## zirconium aluminum carbide (Zr5Al3C) (P63/mcm), (10-10)-oriented surface
DFT (r2SCAN) results
vacuum work function: 4.59 eV

## intermetallic MnBe3 (P4/mmm), (111)-oriented surface
DFT (r2SCAN) results
vacuum work function: 4.95 eV